Q: What does RPBE + harmonic transition-state theory on rescaled r²SCAN geometries and vibrations give for $\mathrm{F_{i}}$ migration in hexagonal Ti (titanium) [P6$_{3}$/mmc, hexagonal] (in the slowest direction, nearly isotropic) (remark: not checked against measurements)?
A: The log10 diffusivity (m²/s, T = 100 °C) is -22.6, the log10 diffusivity (m²/s, T = 400 °C) is -15.3, the log10 diffusivity (m²/s, T = 800 °C) is -11.9, the diffusion E$_{a}$ (local Arrhenius slope, 400 °C) is 1.22 eV and the common logarithm of the diffusion frequency factor D₀ in m²/s at 400 °C is -6.2.

Task: estimate the PBEsol + harmonic transition-state theory on rescaled r²SCAN geometries and vibrations result for $\mathrm{N_{i}}$ migration in hexagonal Ru (elemental ruthenium) [P6$_{3}$/mmc, hexagonal] (in the slowest direction, within the (001) plane) (remark: the same calculation in r2SCAN missed its lab check on diffusivities).
Answer: log10 diffusivity (m²/s, T = 100 °C) -23.8, log10 diffusivity (m²/s, T = 400 °C) -16.0, log10 diffusivity (m²/s, T = 800 °C) -12.4, diffusion E$_{a}$ (local Arrhenius slope, 400 °C) 1.29 eV and common logarithm of the diffusion frequency factor D₀ in m²/s at 400 °C -6.3

Task: estimate the r²SCAN + harmonic transition-state theory result for an additional O atom in a-Al$_{60}$Ti$_{40}$ (mean over cells, no tunneling) (remark: not checked against measurements; for H in metallic glasses such barriers are mostly above the measured ones; a learned potential made the glass; may be off by several orders of magnitude).
Answer: base-10 logarithm of the diffusivity in m²/s at 25 °C -37.2, base-10 logarithm of the diffusivity in m²/s at 100 °C -31.1 and base-10 logarithm of the diffusivity in m²/s at 400 °C -20.2

Task: estimate the PBEsol + harmonic transition-state theory on rescaled r²SCAN geometries and vibrations result for an additional N atom in a-MoN (mean over cells, no tunneling) (remark: not checked against measurements; the glass itself settled at a saddle, which makes this unsure; a most stable site has a host atom moved to another place, and a lower one may have been missed; one hop may have a higher saddle; the chain of hops may not join up in DFT; leaves out a cell with no converged saddle; exchange with the host's own atoms wasn't searched, and may be easier; for H in metallic glasses such barriers are mostly above the measured ones; a learned potential made the glass; may be off by several orders of magnitude).
Answer: base-10 logarithm of the diffusivity in m²/s at 25 °C -51.2, base-10 logarithm of the diffusivity in m²/s at 100 °C -42.3 and base-10 logarithm of the diffusivity in m²/s at 400 °C -26.4

Task: estimate the r²SCAN + harmonic transition-state theory result for $\mathrm{H_{i}}$ migration in cubic TiN (titanium(III) nitride) [Fm$\bar{3}$m, cubic] (no tunneling) (remark: not checked against measurements).
Answer: log10 diffusivity (m²/s, T = 100 °C) -11.6, log10 diffusivity (m²/s, T = 400 °C) -9.2, log10 diffusivity (m²/s, T = 800 °C) -8.2, diffusion E$_{a}$ (local Arrhenius slope, 400 °C) 0.39 eV and common logarithm of the diffusion frequency factor D₀ in m²/s at 400 °C -6.3

Task: estimate the RPBE + harmonic transition-state theory on rescaled r²SCAN geometries and vibrations result for $\mathrm{C_{i}}$ migration in orthorhombic Ni$_{2}$Si (dinickel silicide) [Pnma, orthorhombic] (in the fastest direction, along [010]) (remark: not checked against measurements).
Answer: log10 diffusivity (m²/s, T = 100 °C) -17.3, log10 diffusivity (m²/s, T = 400 °C) -12.4, log10 diffusivity (m²/s, T = 800 °C) -10.0, diffusion E$_{a}$ (local Arrhenius slope, 400 °C) 0.83 eV and common logarithm of the diffusion frequency factor D₀ in m²/s at 400 °C -6.2

Task: estimate the RPBE + harmonic transition-state theory on rescaled r²SCAN geometries and vibrations result for an additional O atom in a-MoN (mean over cells, no tunneling) (remark: not checked against measurements; a most stable site has a host atom moved to another place, and a lower one may have been missed; an unconverged hop may be higher; mostly host atoms move at a saddle, so the prefactor is poor; leaves out a cell with no converged saddle; for H in metallic glasses such barriers are mostly above the measured ones; a learned potential made the glass; may be off by several orders of magnitude).
Answer: base-10 logarithm of the diffusivity in m²/s at 25 °C -43.2, base-10 logarithm of the diffusivity in m²/s at 100 °C -35.8 and base-10 logarithm of the diffusivity in m²/s at 400 °C -22.8

Q: What does PBEsol + harmonic transition-state theory on rescaled r²SCAN geometries and vibrations give for $\mathrm{H_{i}}$ migration in hexagonal V$_{2}$AlC (vanadium aluminium carbide) [P6$_{3}$/mmc, hexagonal] (no tunneling, in the fastest direction, within the (001) plane) (remark: not checked against measurements)?
A: The log10 diffusivity (m²/s, T = 100 °C) is -12.9, the log10 diffusivity (m²/s, T = 400 °C) is -10.0, the log10 diffusivity (m²/s, T = 800 °C) is -8.6, the diffusion E$_{a}$ (local Arrhenius slope, 400 °C) is 0.49 eV and the common logarithm of the diffusion frequency factor D₀ in m²/s at 400 °C is -6.3.